## sphalerite (zinc sulfide), Vac_S, N↑ − N↓ equivalent to 1 μB at q = +1 and 0 μB at q = 0
HISS results
remark: one charge is never the lowest (negative U); one vibration describes it poorly; from an extrapolated curve; such barriers missed their lab check, and real ones can be far lower
classical hole trapping barrier from configuration-coordinate potential energy curves, defect charge 0 before capture: 0.02 eV

## α-alumina, (Ca_Al–Y_Al) defect complex, in the q = -1 charge state
r2SCAN results
remark: such values missed their lab check
initial-state shift in O 1s core-electron binding energy (ΔCEBE) from its perfect-crystal value, for a single atom 1.2 Å from the defect center: -1.30 eV
initial-state shift in O 1s core-electron binding energy (ΔCEBE) from its perfect-crystal value, for a single atom 2.0 Å from the defect center: -0.85 eV
initial-state shift in O 1s core-electron binding energy (ΔCEBE) from its perfect-crystal value, for a single atom 2.1 Å from the defect center: -0.79 eV
initial-state shift in O 1s core-electron binding energy (ΔCEBE) from its perfect-crystal value, for a single atom 2.6 Å from the defect center: -0.66 eV
O 1s BE(defective) − BE(pristine), initial state only, 2-atom mean for the lower-valued of 2 kinds of site at 2.9 Å from the defect centre: -1.17 eV
O 1s BE shift vs. defect-free bulk in the initial-state approximation (single atom 2.9 Å from the defect centre, higher-valued of 2 environments at this distance): -0.72 eV

## amorphous mixed oxide of indium, gallium and zinc in the atomic proportions 2:1:1, O atom (neighbours Zn at 1.98 Å (which has 4 O), In at 2.11 Å (6 O), In at 2.18 Å (6 O), In at 2.19 Å (5 O); 2.28 Å from the defect) at an O vacancy (charge +2; the missing O was bonded to 3 In and 1 Zn; nearest metals In at 2.2 Å, In at 2.4 Å, In at 2.4 Å, Zn at 2.9 Å and Ga at 3.5 Å)
HSE06 on r2SCAN geometries results
remark: such values missed their lab check; a learned potential made the glass; includes a lasting rearrangement of the glass; the sign means little, as η is near 1
nuclear quadrupole coupling constant C_Q of ¹⁷O: 1.43 MHz
electric-field-gradient (EFG) asymmetry η: 0.90

## amorphous mixed oxide of indium, gallium and zinc in the atomic proportions 1:4:1, Ga atom (with a share of the trapped electrons; neighbours O at 1.93, 1.95 and 2.14 Å; H at 1.80 Å; nearest metal Ga at 2.47 Å; 1.28 Å from the defect) at an O vacancy holding one H (charge -1; as H on metal; the missing O was bonded to 2 Ga and 1 Zn; nearest metals Ga at 1.3 Å, Ga at 1.7 Å, Zn at 2.1 Å, Ga at 3.0 Å and Ga at 3.5 Å)
r2SCAN results
remark: such values missed their lab check; a learned potential made the glass; metals trap two of the electrons, and in HSE06 such forms are almost never as stable as charge +1
⁷¹Ga QCC (C_Q): 11.0 MHz
electric-field-gradient (EFG) asymmetry η: 0.57

## hydroxylated monoclinic HfO2 (-111) facet with 2.3 terminal OH and 2.3 μ-OH groups per nm², C atom (bonded to 3 H and C; one of 2 alike) of intact adsorbed HNEt2, surface coverage 0.76 nm⁻²
r2SCAN ΔSCF on r2SCAN+rVV10 geometries results
remark: not checked against measurements
core-level C 1s binding-energy shift (relative to C bonded to 3 H and C in gaseous HNEt2): -0.86 eV
initial-state part of the C 1s shift (relative to C bonded to 3 H and C in gaseous HNEt2): 0.35 eV
final-state (screening) part of the C 1s shift (relative to C bonded to 3 H and C in gaseous HNEt2): -1.21 eV

## reaction Hf(CH3)(NH2)Cp2* → Hf(CH3)Cp2* + NH2* on Hf/N-terminated HfN(100)
harmonic transition-state theory on rev-vdW-DF2 results
remark: this method missed its lab check on barriers
log10 of the forward rate coefficient in s⁻¹ at 200 °C: 4.7
log10 of the forward rate coefficient in s⁻¹ at 300 °C: 6.2
log10 of the forward rate coefficient in s⁻¹ at 400 °C: 7.3
log10 of the reverse reaction rate per site in s⁻¹ at unit coverages and 300 °C: 10.3

## hafnium silicate (#141), (Si_Hf–Vac_O) defect complex, -1 charge state, S = 1/2, symmetry close to C1
r2SCAN on HSE06 geometries results
spin population summed over all Hf atoms: 0.02 electrons
spin population summed over all O atoms: 0.31 electrons
spin population summed over all Si atoms: 0.67 electrons

## CH(O)CHCH2CH2CHCH ring adsorbed on Ir(100)
RPBE//rev-vdW-DF2 results
remark: the same calculation in rev-vdW-DF2 missed its lab check
ΔE_form with H2O, CH4 and H2 gases as the energy reference: 7.08 eV

## silicon, (Sb_Si–N_i) defect complex, energetically preferred configuration in each charge state
HSE06 results
change in defect formation energy at -1.5% volumetric strain under hydrostatic deformation, charge state +2, Fermi level at the VBM: 174 meV
change in defect formation energy at +1.5% volumetric strain under hydrostatic deformation, charge state +2, Fermi level at the VBM: -168 meV
change in defect formation energy at -2% biaxial strain in the (001) plane, most favorable orientation, charge state +2, Fermi level at the VBM: 132 meV
change in defect formation energy at +2% biaxial strain in the (001) plane, most favorable orientation, charge state +2, Fermi level at the VBM: -126 meV
formation enthalpy change of the defect in charge state +2 with uniaxial loading along [110] to -1% strain, preferred orientation, Fermi energy at the valence-band edge: 63 meV
formation enthalpy change of the defect in charge state +2 with uniaxial loading along [110] to +1% strain, preferred orientation, Fermi energy at the valence-band edge: -39 meV

## amorphous HfF4, ligand transfer F* + Al(C2H5)3 → C2H5* + AlF(C2H5)2, which hands C2H5 to a top Hf atom (originally bonded to 6 F), 1.39 nm² cell
RPBE//r2SCAN+rVV10 results
remark: r2SCAN+rVV10 missed its lab check on barriers; a higher saddle may lie on the way; a lower path may exist; one site of one small amorphous model
activation energy from the adsorbed state: 0.15 eV
transition-state energy relative to the separated reactants: 0.31 eV
reverse reaction barrier with the products still adsorbed: 0.57 eV

## reaction MoCp(CO)2(NO)* → MoCp(CO)(NO)* + CO* on Mo(110) precovered with 9.1 CO per nm², cell cross-section 1.75 nm^2
RPBE//rev-vdW-DF2 results
remark: the barrier may be too high, as the path starts above the reactants' lowest state
TS energy shift, covered minus clean surface, gas-referenced: 3.22 eV

## Ga dangling bond with two Sb and one O back-bond near the Al2O3/Ga-terminated GaSb(001) interface, 0.2 Å into the GaSb from interface 1, the upper cation-terminated (001) face of GaSb against Al2O3, total charge 0, reaction: Ga• + H2 → Ga-H + H
r2SCAN results
remark: one path at one site in one model; not checked against measurements
reaction energy referenced to isolated reactants, with the products fully separated: 1.73 eV

## PH on Al/Cu-terminated θ-CuAl2(101)
rev-vdW-DF2 results
minimum adsorbate–surface P–Al distance: 2.33 Å
minimum adsorbate–surface P–Cu distance: 2.37 Å
d_P–H of the adsorbed species: 1.43 Å

## the reaction Al(CH3)2Cl* → Al(CH3)2* + Cl* on Al/Rh-terminated RhAl(110) precovered with 5.9 Cl per nm², 1.01 nm² cell
harmonic transition-state theory on RPBE//rev-vdW-DF2 results
remark: the layer rearranges into a higher form than its reference, and a lower one may exist; an adsorbed state may be short-lived; only an estimate, as no saddle converged; may be too fast, as any rise to the separated fragments isn't counted; the reactant is unbound in this method, so this means little
log10 of the forward rate coefficient in s⁻¹ at 200 °C: 6.7
log10 of the forward rate coefficient in s⁻¹ at 300 °C: 7.9
log10 of the forward rate coefficient in s⁻¹ at 400 °C: 8.7

## layered hexagonal (held flat) ZnS with Ca on 16.7% of the cation sites, stress-free, one quasi-random Zn40Ca8S48 cell
PBEsol results
remark: not checked against measurements
lattice constant a: 4.073 Å
lattice parameter c: 5.632 Å

## rutile germanium dioxide (#136), Mn_Ge, charge 0, spin 3/2, about D2h symmetry, nucleus: O with 3 Ge at 1.88 to 1.91 Å, 3.93 Å from the atom with the most spin, mean of 8 alike
r2SCAN on HSE06 geometries results
quadrupolar coupling constant χ of oxygen-17: 7.84 MHz
Voronoi spin population of the atom: 0.002 electrons

## NiSi (Pnma), free-standing 1.11 nm thick (001) film, 16 atomic layers, both faces Si-terminated and cut 0.59 Å above the next Ni layer, with 5.9 F atoms/nm² adsorbed in an ordered layer on the top face, 300 K, current along [010], by projection on atomic spheres
r2SCAN results
ballistic conductance projected onto layer 12 from the top (Si), normalised to the total: 2.2 %
ballistic conductance projected onto layer 13 from the top (Si), normalised to the total: 2.4 %
ballistic conductance projected onto layer 14 from the top (Ni), normalised to the total: 9.6 %
ballistic conductance projected onto layer 15 from the top (Ni), normalised to the total: 12.6 %
ballistic conductance projected onto layer 16 from the top (Si), normalised to the total: 4.9 %

## Si vacancy with added 4 H near the interface of SiO2 on 4H-SiC(11-20), 2.3 Å deep in the 4H-SiC, measured from interface 1
r2SCAN results
remark: one site in one model; not checked against measurements
binding energy (positive if bound) relative to 4 separate atoms of interstitial H 6.8 Å into the 4H-SiC (Fermi level at the CBM of 4H-SiC): 9.45 eV

## AlAs (F-43m) with Te on 6.25% of the As sites (1.4×10²¹ cm⁻³), periodic array of neutral dopants, at the undoped r2SCAN lattice, no spin-orbit coupling
LAK on r2SCAN geometries results
remark: not checked against measurements
EF relative to the CB edge (undoped host, rigid bands, equal number of added electrons): 0.445 eV
Fermi-level density of states N(EF) for the same number of electrons in rigid host bands: 5.6e+21 per eV per cm³

## cubic yttrium oxide (#206), (N_O–N_O) defect complex, charge +1, C2 symmetry, local vibrational mode: the only one, mainly a stretch of N-N
HSE06 at r2SCAN's lattice results
remark: its lab check passed, but had no case like this
ω_harm: 1120 cm⁻¹

## α-quartz SiO2 (P3221), Ga on Si's site next to Ge on Si's site, charge 0, spin 1/2, about C1 symmetry, nucleus: Ga with 4 O at 1.75 to 2.01 Å, part of the defect, 2.01 Å from the atom with the most spin
PBEsol on HSE06 geometries results
remark: HSE06, which gave the structure, may spread the hole too far; the isotropic part lacks core polarization
⁶⁹Ga isotropic hyperfine coupling: -60.1 MHz
⁶⁹Ga anisotropic hyperfine parameter b (A∥ = a + 2b): -1.87 MHz

## clean cobalt (0001) surface, ordered monolayer of the carboxylic acid C7HF5O2 (R-COOH → RCOO* + ½ H2, R = pentafluorophenyl), molecular coverage 3.17 nm⁻², 2 per periodic cell
optB88-vdW on rev-vdW-DF2 geometries results
remark: not checked against measurements
monolayer formation energy per molecule from the uncoated substrate and the vapor (negative values favorable): -1.70 eV

## monoclinic gallium oxide, Au_Ga, charge +1, spin 1/2, on the Ga site with 6 O at a mean 2.00 Å, about C1 symmetry, nucleus: O with 2 Ga at 1.87 to 2.00 Å and 1 Au at 2.00 Å, 2.0 Å from the atom with the most spin
PBEsol on HSE06 geometries results
remark: the sign means little, as η is near 1
quadrupolar coupling constant χ of oxygen-17: 8.09 MHz

## MgCp2 adsorbed on bare TiN(111), ending in Ti, molecular adsorption, coverage 1.08 nm⁻²
r2SCAN+rVV10 results
remark: partly dissociated, with a bond stretched by over 18%; may include a change of the slab's magnetic state; the slab's magnetism is unchecked; the slab's magnetism is probably much exaggerated; at best metastable, as a reacted form is lower in r2SCAN+rVV10
Bader charge on the adsorbate (net, positive for electron loss): -2.79 e
adsorption-induced work function change: -1.44 eV
modulus of the adsorbate's Hirshfeld-projected spin magnetic moment: 0.01 μ_B